[vdW-DF3-opt2] Zr2CoNiBi2 (P-4m2) (remark: doubtful): mixing enthalpy with respect to F-43m ZrNiBi and F-43m ZrCoBi = -0.680 meV per atom